DFT results

AlCl3 adsorbed on θ-CuAl2(101) (Al/Cu-terminated) by rev-vdW-DF2 (remark: this method missed its lab check) => adsorption energy (negative if bound) -1.56 eV, formation energy (against Al(s), HCl(g) and H2(g)) -4.56 eV
HI adsorbed on Rh(111) precovered with 2.5 Me-amd per nm², 1.57 nm² cell, Me-amd: N,N'-dimethylacetamidinate by rev-vdW-DF2 (remark: this method missed its lab check on clean surfaces) => adsorption energy (negative if bound) -0.76 eV
phenol adsorbed on Si(111), with one H on each top Si atom, molecular adsorbate, areal density 0.87 nm⁻² by rev-vdW-DF2//r²SCAN+rVV10 (remark: not checked against measurements) => adsorption energy (negative if bound) -0.38 eV
aniline adsorbed on α-quartz SiO2(10-10) with 7.6 vicinal silanols per nm², molecular adsorbate, areal density 0.76 nm⁻² by ωB97M-V//r²SCAN+rVV10 (remark: the same calculation in r2SCAN+rVV10 missed its lab check) => adsorption energy (negative if bound) -0.76 eV
atomic Cl adsorbate on the Si termination of NiSi2(111) after preadsorption of CH2CHCH2 to a surface density of 5.2 per nm², A = 1.15 nm² by optB88-vdW//rev-vdW-DF2 (remark: the same calculation in rev-vdW-DF2 missed its lab check on clean surfaces; the surface itself rearranges; the layer has a lower arrangement that the search missed; the search may have missed a lower arrangement of the layer) => adsorption energy (negative if bound) -3.60 eV, change in adsorption energy from the clean surface (positive if weaker) -0.04 eV
CH3 adsorbed on Al-terminated RuAl(100) precovered with 1.9 tmm per nm², 1.07 nm² cell, tmm: trimethylenemethane by RPBE//rev-vdW-DF2 (remark: the same calculation in rev-vdW-DF2 missed its lab check on clean surfaces) => adsorption energy (negative if bound) -1.98 eV, change in adsorption energy from the clean surface (positive if weaker) 0.05 eV
Ru(Me-amd)2(CO)2 adsorbed on Ru(0001) precovered with 3.8 NH per nm², 1.59 nm² cell, Me-amd: N,N'-dimethylacetamidinate by rev-vdW-DF2 (remark: this method missed its lab check on clean surfaces) => adsorption energy (negative if bound) -3.71 eV, change in adsorption energy from the clean surface (positive if weaker) 1.01 eV
Al(CH3)3 adsorbate on the Al3Sc(111) slab with mixed Al–Sc termination and a pre-existing adlayer of 8.6 CH3 units per nm², A = 1.16 nm² by RPBE//rev-vdW-DF2 (remark: the same calculation in rev-vdW-DF2 missed its lab check on clean surfaces) => adsorption energy (negative if bound) 0.17 eV
SiH3Cl adsorbed on Si-terminated CoSi2(111) precovered with 2.7 Me-amd per nm², 1.49 nm² cell, Me-amd: N,N'-dimethylacetamidinate by RPBE//rev-vdW-DF2 (remark: the same calculation in rev-vdW-DF2 missed its lab check on clean surfaces; the layer has a lower arrangement that the search missed) => adsorption energy (negative if bound) 0.43 eV
Cl(ads) on tetragonal MoSi2(112) with Si termination and 5.6 I(ads) per nm² already present, A = 1.24 nm² by rev-vdW-DF2 (remark: this method missed its lab check on clean surfaces; the surface itself rearranges; the search may have missed a lower arrangement of the layer) => adsorption energy (negative if bound) -3.01 eV, change in adsorption energy from the clean surface (positive if weaker) 0.77 eV
Hf(NEtMe)4 adsorbed on a free monolayer of WS2, molecular adsorbate, areal density 0.72 nm⁻² by RPBE-D3//r²SCAN+rVV10 (remark: not checked against measurements) => adsorption energy (negative if bound) -1.00 eV
SiH2(NHtBu)2 adsorbed on GaN(0001), with NH2 on three in four of the top Ga atoms and NH3 on the rest, molecular adsorbate, areal density 0.95 nm⁻² by rev-vdW-DF2//r²SCAN+rVV10 (remark: not checked against measurements; the slab has an unscreened polarization field) => adsorption energy (negative if bound) -0.68 eV
Pt(MeCp)Me3 adsorbed on bare GaAs(110), coverage 0.74 per nm², intact by ωB97M-V//r²SCAN+rVV10 (remark: the same calculation in r2SCAN+rVV10 missed its lab check; partly dissociated, with a bond stretched by over 18%) => adsorption energy (negative if bound) -0.94 eV
SiH2I2 adsorbed on Co/Si-terminated CoSi(100) precovered with 8.5 Cl per nm², 1.17 nm² cell by r²SCAN+rVV10//rev-vdW-DF2 (remark: the same calculation in rev-vdW-DF2 missed its lab check on clean surfaces; the surface itself rearranges; it may split as it lands; the slab's lower magnetic state isn't used) => adsorption energy (negative if bound) -0.43 eV
ClF3 adsorbed on a free monolayer of WSe2, coverage 0.66 per nm², intact by HSE06-D3//r²SCAN+rVV10 (remark: not checked against measurements) => adsorption energy (negative if bound) -0.36 eV
ZnEt2 adsorbed on Ge(110), with one H on each top Ge atom, molecular adsorbate, areal density 0.74 nm⁻² by HSE06-D3//r²SCAN+rVV10 (remark: not checked against measurements) => adsorption energy (negative if bound) -0.55 eV
CoCp(CO)2 adsorbed on bare bixbyite In2O3(111), molecular adsorbate, areal density 0.56 nm⁻² by rev-vdW-DF2//r²SCAN+rVV10 (remark: not checked against measurements) => adsorption energy (negative if bound) -0.98 eV
CH3NCCH2 adsorbed on the Al-terminated Ni2Al3(10-11) surface by optB88-vdW//rev-vdW-DF2 (remark: the same calculation in rev-vdW-DF2 missed its lab check) => adsorption energy (negative if bound) -3.29 eV, formation energy (against CH4(g), NH3(g) and H2(g)) 1.74 eV
OH/m-WO3(001) (clean surface), molecular adsorbate, areal density 0.92 nm⁻² by ωB97M-V//r²SCAN+rVV10 (remark: not checked against measurements) => adsorption energy (negative if bound) -0.83 eV
WCl6 adsorbed at 4.8 CH3 nm⁻² precoverage on the Si-terminated tetragonal WSi2(112) surface, A = 1.24 nm² by RPBE//rev-vdW-DF2 (remark: the same calculation in rev-vdW-DF2 missed its lab check on clean surfaces; includes a transfer of charge that depends on the cell, and is probably overstated) => adsorption energy (negative if bound) 0.12 eV
(CH3)2NNH2 adsorbed on the (110) face of molybdenum with an existing adlayer of 2.3 EtCp/nm², A = 1.75 nm² by RPBE//rev-vdW-DF2 (remark: the same calculation in rev-vdW-DF2 missed its lab check on clean surfaces) => adsorption energy (negative if bound) 0.52 eV
WF6 on hydroxyl-covered α-Al2O3 (0001) with μ1-OH and bridging OH densities of 5.1 and 5.1 nm⁻², respectively, molecular adsorbate, areal density 0.73 nm⁻² by rev-vdW-DF2//r²SCAN+rVV10 (remark: not checked against measurements; at best metastable, as a reacted form is lower in r2SCAN+rVV10) => adsorption energy (negative if bound) -0.80 eV
Ti(OiPr)4 adsorbed on Si0.5Ge0.5(100)-(2×1), with one Cl on each dimer atom, molecular adsorbate, areal density 0.41 nm⁻² by HSE06-D3//r²SCAN+rVV10 (remark: not checked against measurements; one random arrangement of the alloy; at best metastable, as a reacted form is lower in r2SCAN+rVV10) => adsorption energy (negative if bound) -0.80 eV
atomic N adsorbed on AlN(10-10), with one OH on each top Al and one H on each top N, areal density of adsorbates: 1.08 nm⁻² by HSE06-D3//r²SCAN+rVV10 (remark: not checked against measurements; the surface is metastable, as it has a lower form; a bond of the surface opens) => adsorption energy (negative if bound) -1.77 eV, adsorption energy (against half a free N2 molecule) 3.14 eV